First-principles data

r2SCAN+rVV10 with HSE06 band edges gives In vacancy in wurtzite InSb (space group P63mc) (remark: further charges may be stable) a number of unpaired electrons (q = +1) of 0.00 and a number of unpaired electrons (q = -2) of 1. r²SCAN gives A15 Nb₃Ga(100) (Nb₂Ga-terminated, with Nb beneath and, on the other side, Nb-terminated, with Nb₂Ga beneath) a mean specific surface energy of 2.16 J/m^2 and an isotropic part of the mean tensile surface stress of 2.5 N/m.